Calculated properties

With ωB97X-D3(BJ), we obtain for gaseous Pt(NH2)(acac)⁻ (doublet, anion of: (acetylacetonato)(amido)platinum) a Hirshfeld charge on Pt of -0.02 e, a total Hirshfeld charge of the coordinated NH2 group of -0.37 e, a net Hirshfeld charge on the acetylacetonato ligand of -0.61 e, a Hirshfeld spin density on Pt of 0.78, an amido ligand spin population (Hirshfeld) of 0.13 and a Hirshfeld spin population of the pentane-2,4-dionato ligand of 0.09.